Compound; System; Method; Z*(Ho), mean [e]; Z*(Hf), mean [e]; Z*(Zr), mean [e]; Z*(O), mean [e]
polar orthorhombic (Pca21) Hf0.5Zr0.5O2 with Ho on 12.5% of the cation sites and compensating vacancies on 3.12% of the O sites; stress-free, one quasi-random Hf14Zr14Ho4O62 cell; r2SCAN+rVV10; 3.94; 5.17; 5.28; -2.61